Simulation summary

Crystal & Space group & Functional & Calculated electronic band gap [eV] \\
\hline
BeCdSnPbAs4 & I-4 & SOGGA11-X & 1.45 \\